Calculated properties

* orthorhombic ordered Zr0.5Ti0.5O2(010) slab in P21212, 5.1 Å film: PET-MAD-S 1.6 (machine-learned potential) specific surface energy 1.18 J/m^2
* monoclinic Ga2AlLi3S3Se3(010) slab in Cm, 11.0 Å film: LDA (remark: doubtful: it includes the strain energy of another functional's geometry) specific surface energy 0.43 J/m^2
* gamma′-Ni3Ti(111) slab, 4.1 Å film: r²SCAN+rVV10 (remark: doubtful: it includes the strain energy of another functional's geometry) specific surface energy 2.62 J/m^2
* monoclinic ordered Hf0.5Ti0.5O2(010) slab in Pc, 14.2 Å film: PBE (remark: doubtful: it includes the strain energy of another functional's geometry) specific surface energy 0.86 J/m^2
* hexagonal CuCo(11-20) slab in P-6m2, 8.6 Å film: PBEsol specific surface energy 2.33 J/m^2
* rutile hafnium oxide(100) slab in P42/mnm, 9.6 Å film: PBEsol specific surface energy 1.41 J/m^2
* monoclinic NiCoGeSi(001) slab in P21/m, 17.5 Å film: PBEsol specific surface energy 1.93 J/m^2
* beta-AlGaO3(100) slab, 17.7 Å film: SevenNet-0 (machine-learned potential) specific surface energy 0.43 J/m^2
* orthorhombic NiPtSi2(100) slab in Pmn21, 7.0 Å film: PBEsol (remark: doubtful: it includes the strain energy of another functional's geometry) specific surface energy 1.98 J/m^2
* tetragonal MgNaAs(100) slab in P4/nmm, 10.9 Å film: rev-vdW-DF2 (remark: doubtful: it includes the strain energy of another functional's geometry) specific surface energy 0.70 J/m^2
* orthorhombic Ga2InAs3(100) slab in Imm2, 6.1 Å film: revPBE+D3(BJ) (remark: doubtful: it includes the strain energy of another functional's geometry) specific surface energy 0.89 J/m^2
* tetragonal NiPd2IrGe2(001) slab in P-4m2, 19.1 Å film: optB88-vdW (remark: doubtful: it includes the strain energy of another functional's geometry) specific surface energy 1.36 J/m^2
* orthorhombic Ga3As2Sb(010) slab in Imm2, 12.5 Å film: AM05 (remark: doubtful: it includes the strain energy of another functional's geometry) specific surface energy 0.62 J/m^2
* CuPt-ordered Ga0.5In0.5As(11-20) slab in R3m, 6.2 Å film: optB88-vdW (remark: doubtful: it includes the strain energy of another functional's geometry) specific surface energy 0.63 J/m^2
* tetragonal TiGeO4(001) slab in P-421m, 11.8 Å film: PBE (remark: doubtful: it includes the strain energy of another functional's geometry) specific surface energy 1.81 J/m^2
* PtPdGeSi in Pmc21, (010) surface, 12.2 Å film: PET-OMAD-S (machine-learned potential) (remark: doubtful: the cell's symmetry or starting geometry may have kept it from a lower structure) specific surface energy 1.65 J/m^2
* rhombohedral YCoO3 (yttrium cobaltite) in R-3c, (11-20) surface, 5.3 Å film: PBEsol specific surface energy 1.24 J/m^2
* W2MoSi6 in C222, (001) surface, 19.8 Å film: AM05 (remark: doubtful: it includes the strain energy of another functional's geometry) specific surface energy 2.28 J/m^2
* pyrite-type cobalt ditelluride(110) slab, 4.4 Å film: PET-OMAD-S (machine-learned potential) specific surface energy 0.76 J/m^2
* rutile vanadium dioxide(100) slab, 6.8 Å film: LDA specific surface energy 1.01 J/m^2
* orthorhombic Ga2InSb3(010) slab in Imm2, 13.5 Å film: PBE specific surface energy 0.42 J/m^2
* roquesite (copper indium sulfide), (110) surface, 3.9 Å film: PET-OMat-S (machine-learned potential) specific surface energy 0.33 J/m^2
* tetragonal ordered CdS0.5Se0.5(110) slab in P4/mmm, 11.1 Å film: PET-MAD-S 1.6 (machine-learned potential) specific surface energy 0.30 J/m^2
* body-centered cubic molybdenum(110) slab, 11.0 Å film: PBE (remark: doubtful: it includes the strain energy of another functional's geometry) specific surface energy 2.99 J/m^2; vs measured: Mo (bcc, Im-3m): mean surface energy = 2.2 J/m²
* WSn2 in P6222, (0001) surface, 12.5 Å film: SCAN (remark: doubtful: it includes the strain energy of another functional's geometry) specific surface energy 0.93 J/m^2
* ZrTi3N4 in C2/m, (010) surface, 6.1 Å film: LDA (remark: doubtful: it includes the strain energy of another functional's geometry) specific surface energy 3.16 J/m^2
* orthorhombic NbTiSi4(110) slab in F222, 6.2 Å film: PBE (remark: doubtful: it includes the strain energy of another functional's geometry) specific surface energy 2.40 J/m^2
* hexagonal HfSiC2(11-20) slab in P63mc, 6.6 Å film: PBE specific surface energy 1.32 J/m^2
* trigonal Ni2Co(0001) slab in P-3m1, 12.0 Å film: MEAM (force field) specific surface energy 1.58 J/m^2
* alpha-bismuth(0001) slab, 3.8 Å film: LDA specific surface energy 0.31 J/m^2; vs measured: Bi (phase not stated): mean surface energy = 0.55 J/m² (523 K, approximate value)
* trigonal ordered InP0.5Sb0.5(11-20) slab in P3m1, 4.4 Å film: r2SCAN (remark: doubtful: it includes the strain energy of another functional's geometry) specific surface energy 0.37 J/m^2
* rhombohedral ordered Cd0.5Zn0.5O(11-20) slab in R3m, 6.9 Å film: PBE specific surface energy 0.62 J/m^2